Calculated properties

(110)-oriented tetragonal Sc$_{3}$Y$_{2}$N$_{5}$ surface (space group I4/mmm), 9.3-Å-thick slab by DFT (PBEsol) → work function 3.25 eV
(110)-oriented α′-FeCo surface, 8.0-Å-thick slab by DFT (PBEsol) → work function 5.01 eV
titanium monosilicide, (100) surface slab, approx. thickness 10 Å, C instead of the outermost Si by DFT (PBEsol) → work function 3.05 eV
C, sheet by PBE+D3 → work function 4.22 eV
(10$\bar{1}$0)-oriented rhombohedral PtRh surface (space group R$\bar{3}$m), 4.7-Å-thick slab by DFT (PBEsol) → work function 5.40 eV
CuAl2-type Ta2Ni (space group I4/mcm), (101) surface, 9.6 Å film by DFT (PBE) → work function 4.25 eV
(100)-oriented orthorhombic AlCuNi surface (space group Imm2), 5.5-Å-thick slab by DFT-LDA → work function 4.27 eV
D022 ZrAl3 (space group I4/mmm), (100) surface, 4.0 Å film by DFT-LDA → work function 4.12 eV; vs measured: ZrAl3 (phase not stated): work function = 3.31 eV (1400 K, approximate)
AlB2, (10-11) film, about 12 Å thick by DFT (PBEsol) → work function 4.58 eV
(001)-oriented monoclinic Co$_{6}$Ru surface (space group C2/m), 5.5-Å-thick slab by DFT (PBEsol) → work function 4.25 eV
(100)-oriented orthorhombic WNb surface (space group Cmmm), 9.6-Å-thick slab by DFT (PBEsol) → work function 3.97 eV
NbP (space group I41md), (100) surface, 10.0 Å film by DFT (r2SCAN) → work function 4.71 eV
(10$\bar{1}$0)-oriented hexagonal close-packed nickel surface, 17.2-Å-thick slab by DFT (PBE) → work function 4.91 eV; vs measured: Ni (fcc, Fm-3m): work function = 5.15 eV
(001)-oriented MnP-type nickel monosilicide surface, 5.5-Å-thick slab by AM05 → work function 4.14 eV; vs measured: NiSi (Pnma): work function = 4.84 eV
1T-PtSe2 (space group P-3m1), sheet, 4 layers by DFT (r2SCAN) (remark: doubtful) → work function 4.90 eV
(010)-oriented orthorhombic ordered TiSi$_{0.5}$Ge$_{0.5}$ surface (space group Cmmm), 4.3-Å-thick slab by vdW-DF-C09 → work function 3.49 eV
(10$\bar{1}$0)-oriented L11 CuNi surface, 5.6-Å-thick slab by DFT (PBEsol) → work function 4.93 eV
(001)-oriented monoclinic CoFe$_{4}$ surface (space group C2/c), 4.4-Å-thick slab by revPBE (remark: doubtful) → work function 4.07 eV
(11$\bar{2}$0)-oriented rhombohedral Ti$_{4}$CN$_{3}$ surface (space group R$\bar{3}$m), 7.5-Å-thick slab by DFT (r2SCAN) → work function 3.23 eV
Pd5Ni (space group P-3m1), (10-10) surface, 9.6 Å film by DFT-LDA (remark: doubtful) → work function 5.22 eV
SrBiS2F, neutral S vacancy (5-fold site) in a sheet, 20-atom cell by SCAN → work function 4.33 eV
(010)-oriented monoclinic PdTiSi$_{2}$ surface (space group P2$_{1}$/m), 5.3-Å-thick slab by PW91 → work function 4.23 eV
VGe2Sb (space group R3m), (11-20) surface, 5.5 Å film by DFT (PBE) → work function 4.21 eV
Bi$_{2}$ZnSe$_{4}$, substitutional arsenic impurity at the selenium site (AsSe) (next to 3 Zn) in a sheet, 25% As doping by hybrid DFT (HSE06) (remark: doubtful) → work function 5.77 eV